Simulation summary

crystal & case & theory & remark & ⁷⁵As principal hyperfine coupling constant of smallest magnitude [MHz] & intermediate-magnitude principal value of the ⁷⁵As hyperfine tensor [MHz] & principal HFCC A(⁷⁵As), greatest in magnitude [MHz] \\
\hline
ZB gallium arsenide & As–Ga complex (AsGa–GaAs), charge +1, spin 1/2, about Cs symmetry, nucleus: As with 4 Ga at 2.45 to 2.46 Å, 8.0 Å from the atom with the most spin, mean of 2 alike & HSE & probably depends on the cell's size; sensitive to the k-mesh; the isotropic part lacks core polarization; in a test radical the isotropic part was over 25% off the all-electron value & -0.24 & -0.68 & 26.3 \\